DFT results

formula & space group & functional & density [g cm⁻³] & formation energy with respect to competing phases [meV/atom] & E$_{coh}$ per atom [eV atom⁻¹] & experiment \\
\hline
beta-FeNaO$_2$ & - & PBE & 3.33 & -113 & 4.59 & density 3.36 g/cm³ (β, orthorhombic, calculated from X-ray cell) \\
orthorhombic Cd$_3$Cs$_2$Te$_4$ & Ibam & PBE & 5.05 & -16 & 2.22 & Cd3Cs2Te4 (phase not stated): density 5.54 g/cm³ \\